{"formula": "Ba2N", "sg": "R-3m", "case": "(11-20) surface, 8.1 Å film", "xc": "DFT-PBEsol", "E_surf [J/m^2]": 0.51}
{"formula": "Zn4SSe2Te(11-20)", "sg": "P3m1, trigonal", "case": "8.0 Å film", "xc": "DFT (LDA)", "remark": "doubtful: it includes the strain energy of another functional's geometry", "E_surf [J/m^2]": 0.43}
{"formula": "GeSiO4", "sg": "C2221", "case": "(110) surface, 15.0 Å film", "xc": "DFT-PBEsol", "E_surf [J/m^2]": 0.96}
{"formula": "rutile VO2(100)", "sg": "P42/mnm, tetragonal", "case": "9.1 Å film", "xc": "DFT-PBE", "remark": "doubtful: it includes the strain energy of another functional's geometry", "E_surf [J/m^2]": 0.56}
{"formula": "ordered PtGe0.5Si0.5(010)", "sg": "P21/m, monoclinic", "case": "3.6 Å film", "xc": "DFT-PBEsol", "E_surf [J/m^2]": 1.14}
{"formula": "NaLiAl2O4", "sg": "C2/m", "case": "(010) surface, 4.3 Å film", "xc": "SevenNet-0 (machine-learned potential)", "E_surf [J/m^2]": 1.71}
{"formula": "KBiS2", "sg": "R-3m", "case": "(11-20) surface, 4.2 Å film", "xc": "PET-OMAD-S (machine-learned potential)", "E_surf [J/m^2]": 0.27}
{"formula": "MnFe6 intermetallic", "sg": "C2/m, monoclinic", "case": "(001) slab, 11.3 Å film", "xc": "SevenNet-l3i5 (machine-learned potential)", "E_surf [J/m^2]": 2.66}
{"formula": "defect stannite ZnIn2Se4", "sg": "I-42m", "case": "(101) surface, 5.2 Å film", "xc": "MACE-MPA-0 (machine-learned potential)", "E_surf [J/m^2]": 0.33}
{"formula": "B3BiAsSb(11-20)", "sg": "P3m1, trigonal", "case": "7.3 Å film", "xc": "PET-OMat-S (machine-learned potential)", "E_surf [J/m^2]": 0.93}
{"formula": "MgZnO2", "sg": "R-3m", "case": "(11-20) surface, 6.0 Å film", "xc": "DFT-PBE", "remark": "doubtful: it includes the strain energy of another functional's geometry", "E_surf [J/m^2]": 1.74}
{"formula": "CoWP", "sg": "Pnma", "case": "(001) surface, 10.0 Å film", "xc": "DFT-PBE", "remark": "doubtful: it includes the strain energy of another functional's geometry", "E_surf [J/m^2]": 2.41}
{"formula": "Co2C (cobalt carbide)", "sg": "Pnnm, orthorhombic", "case": "(100) slab, 8.6 Å film", "xc": "PET-OMat-S (machine-learned potential)", "E_surf [J/m^2]": 2.25}
{"formula": "Mg2Pb intermetallic", "sg": "P-3m1, trigonal", "case": "(10-10) slab, 8.8 Å film", "xc": "PET-MAD-S 1.6 (machine-learned potential)", "E_surf [J/m^2]": 0.56}
{"formula": "SiO2", "sg": "I41/amd", "case": "(100) surface, 3.5 Å film", "xc": "DFT-PBEsol", "remark": "doubtful: it includes the strain energy of another functional's geometry", "E_surf [J/m^2]": 0.93, "experimental value": "SiO2 (amorphous): mean surface energy 0.26 J/m² (296 K, total surface energy (enthalpy), heat of solution)"}
{"formula": "2H-AlP(11-20)", "case": "9.6 Å film", "xc": "DFT (LDA)", "E_surf [J/m^2]": 1.00}
{"formula": "CoFe intermetallic", "sg": "Cmmm, orthorhombic", "case": "(100) slab, 6.9 Å film", "xc": "DFT-PBE", "remark": "doubtful: it includes the strain energy of another functional's geometry", "E_surf [J/m^2]": 2.78}
{"formula": "B2 MgAg", "sg": "Pm-3m", "case": "(110) surface, 11.6 Å film", "xc": "PBEsol+D3", "remark": "doubtful: it includes the strain energy of another functional's geometry", "E_surf [J/m^2]": 1.39}
{"formula": "MoReS2Te2(110)", "sg": "Imm2, orthorhombic", "case": "5.0 Å film", "xc": "DFT-PBEsol", "E_surf [J/m^2]": 0.63}
{"formula": "CoCuSi4 (cobalt copper silicide)", "sg": "R-3m, rhombohedral", "case": "(11-20) slab, 5.8 Å film", "xc": "DFT-PBEsol", "E_surf [J/m^2]": 1.46}
{"formula": "PdNiGe", "sg": "Amm2", "case": "(010) surface, 16.6 Å film", "xc": "MACE-MPA-0 (machine-learned potential)", "E_surf [J/m^2]": 1.43}
{"formula": "Sn2GeSeTe2(11-20)", "sg": "P3m1, trigonal", "case": "4.3 Å film", "xc": "DFT-PBE", "E_surf [J/m^2]": 0.15}
{"formula": "WGeSi(110)", "sg": "I4mm, tetragonal", "case": "7.0 Å film", "xc": "DFT-PBE", "E_surf [J/m^2]": 1.91}
{"formula": "ordered Hf0.5Ti0.5O2(001)", "sg": "P21, monoclinic", "case": "5.0 Å film", "xc": "DFT-PBEsol", "E_surf [J/m^2]": 2.51}